bare W(100), one impact of a neutral 15 eV He atom, incident along the normal, on a line that passes 1.18 Å from W at the top and 1.37 Å from W 1.5 Å below the top, slab at 0 K, depths below the host's highest atom, negative above it | r²SCAN molecular dynamics (remark: one trajectory, not a mean) | slab KE at t = 16.3 fs: 0.18 eV | slab KE at t = 19.5 fs: 0.27 eV | slab KE at t = 29 fs: 0.73 eV | slab KE at t = 53.7 fs: 3.29 eV | slab KE at t = 118.7 fs: 2.31 eV | slab KE at t = 177.1 fs: 2.89 eV
chlorinated monoclinic HfO2(-111), with 2.3 terminal Cl and 6.9 bridging Cl per nm², one impact of a neutral 25 eV Ar atom, incident along the normal, aimed at a point 0.1 Å from the highest atom, which is Cl, on a line that passes 0.07 Å from Cl 2.1 Å above the top and 0.70 Å from Hf 0.2 Å below the top, slab at 0 K, depths below the host's highest atom, negative above it | r²SCAN molecular dynamics (remark: one trajectory, not a mean) | slab KE at t = 78.6 fs: 10.60 eV | slab KE at t = 115.4 fs: 9.81 eV | slab KE at t = 154.4 fs: 9.66 eV | slab KE at t = 193.4 fs: 7.85 eV | slab KE at t = 235.4 fs: 9.24 eV | slab KE at t = 319.4 fs: 8.05 eV
bare Pt(111) slab, one impact of a neutral 6.8 eV Xe atom, incident at 30° from the normal, on a line that passes 0.61 Å from Pt at the top and 0.42 Å from Pt 2.3 Å below the top, slab at 0 K, depths below the host's highest atom, negative above it | r²SCAN molecular dynamics (remark: one trajectory, not a mean) | slab KE at t = 346.2 fs: 2.20 eV
Si(100)-(2×1), with one Cl on each dimer atom, one impact of a neutral 15 eV Ar atom, incident along the normal, aimed at a point 0.1 Å from the highest Si atom, on a line that passes 0.75 Å from Cl 1.9 Å above the top and 0.10 Å from Si at the top, slab at 0 K, depths below the host's highest atom, negative above it | r²SCAN molecular dynamics (remark: one trajectory, not a mean) | slab KE at t = 1.3 fs: 0.00 eV | slab KE at t = 8.9 fs: 0.00 eV | slab KE at t = 16.6 fs: 0.02 eV | slab KE at t = 25.1 fs: 0.87 eV | slab KE at t = 29.3 fs: 2.82 eV | slab KE at t = 38.8 fs: 8.57 eV